Calculated properties

4H-SiC, P_Si-V_C, 4H polytype, -1 charge state, at the C site with 4 Si neighbors at 1.89 Å and the Si site with 4 C neighbors at 1.89–1.90 Å / r2SCAN (remark: such values missed their lab check) / initial-state C 1s binding-energy shift from the perfect crystal (one atom 3.9 Å from the defect's centre) -0.60 eV / initial-state C 1s binding-energy shift from the perfect crystal (mean over 2 atoms 4.0 Å from the defect's centre) -0.58 eV
diamond (C), point defect S_C, net charge 0 e / r2SCAN (remark: such values missed their lab check) / initial-state C 1s binding-energy shift from the perfect crystal (mean over 2 atoms 1.7 Å from the defect's centre, the lower in value of 2 sorts there) -0.88 eV / initial-state C 1s binding-energy shift from the perfect crystal (mean over 2 atoms 1.7 Å from the defect's centre, the higher in value of 2 sorts there) 0.56 eV / initial-state C 1s binding-energy shift from the perfect crystal (mean over 4 atoms 2.4 Å from the defect's centre) 0.05 eV / initial-state C 1s binding-energy shift from the perfect crystal (mean over 2 atoms 2.6 Å from the defect's centre) 0.19 eV / initial-state C 1s binding-energy shift from the perfect crystal (one atom 2.7 Å from the defect's centre, the lower in value of 2 sorts there) -0.35 eV / initial-state C 1s binding-energy shift from the perfect crystal (mean over 4 atoms 2.7 Å from the defect's centre, the higher in value of 2 sorts there) 0.37 eV